| Compound | Symmetry | Theory | Volume [Å³/atom] |
|---|---|---|---|
| IrCo3 | Pm-3m | DFT (PBEsol) | 11.5 |